First-principles data

When the reaction N-H* + SiH(NMe2)3 → N-SiH(NMe2)2* + HNMe2 (first ligand exchange) on Si(100)-(2×1):NH2,H (1 NH2 + 1 H per dimer, all NH2 on one side of the row) (1.18 nm² cell) is calculated with transition-state theory on rev-vdW-DF2//r2SCAN+rVV10 (remark: r2SCAN+rVV10 missed its lab check on barriers), the log10(k/s⁻¹) from the adsorbed state at 100 °C is -2.8, the log10(k/s⁻¹) from the adsorbed state at 200 °C is 0.2, the log10(k/s⁻¹) from the adsorbed state at 300 °C is 2.2 and the log10(k/s⁻¹) from the adsorbed state at 400 °C is 3.6.